Calculated properties

In the lab, InSb (F-43m) shows a bulk modulus of 46.5 GPa (300 K, from single-crystal elastic constants). At the GGA-PBEsol level, wurtzite InSb shows a K_0 of 43 GPa.
At the GGA-PBEsol level, Si₂CSn (Pmm2, #25) (at 2.5 gigapascals) shows an a-axis length of 3.189 Å, a b of 3.902 Å, a lattice parameter c of 5.413 Å, a ρ of 4.607 g cm⁻³, a mean nearest-neighbor separation of 2.083 Å and a min. Sn–1NN distance of 2.218 Å.
Measurements on CsCuCl3 (phase not stated) at ambient pressure find an ordered moment of 0.58 μB (for Cu, 4.2 K, neutron diffraction). According to GGA-PBE, high-temperature hexagonal CsCuCl₃ (at 1 gigapascals) has a DOS within ~0.2 eV of E_F of 0.765 states/eV per atom, a spin polarisation of the electronic states near the Fermi level of -96.98 % and a maximum spin magnetic moment on a single atom of 0.529 Bohr magnetons.
At the TPSS level, HfNbN₂ (P6̄m2, #187) (remark: doubtful: it includes the strain energy of another functional's geometry) shows a ΔH_f of -1.42 eV atom⁻¹.
At the GGA-PBEsol level, Ga₆SbAs₅ (P3m1, #156) ((112̄0) plane strained biaxially by +4.5%) shows a volume of 25.6 Å^3/atom.
In the lab, unstrained SnO2 (P42/mnm) shows a band gap of 3.6 eV (bulk). According to HSE, rutile SnO₂ (P4₂/mnm, #136) (uniaxially strained by +1.6% along [001], zero transverse strain) has a calculated smallest direct gap of 2.593 eV.
According to GGA-PBEsol, TiNbAlC (P6̄m2, #187) ([0001] axis strained uniaxially by +2%) (remark: without LO-TO splitting) has a highest Γ-point phonon frequency of 658 cm-1.
According to AM05, Ti3Ta3C4Si2 (P3m1) (+1.5% biaxial strain in the (10-10) plane) has a calculated E_g of 0.00 eV.
At the GGA-PBE level, BaSrIn₂O₅ (Cc, #9) ([100] axis strained uniaxially by +1%) shows a conduction-band effective mass of 0.27 m_0.
At the LDA level, an ultrathin sheet of MgSn₂O₃ (uniaxial ε = +1% along the shortest lattice translation) shows a lateral strain ε_lat (in-plane) of 0.007 %.
At the GGA-PBEsol level, Sr₃ZrTi₂O₉ (P3̄m1, #164) ((112̄0) plane strained biaxially by +0.75%) shows an elastic strain energy of 1.305 meV per atom and an average in-plane stress (tensile positive) of 2.448 GPa.
According to r²SCAN, AuInH₄ (Cmmm, #65) (at 4.5 gigapascals) has a calculated E_g of 0.00 eV.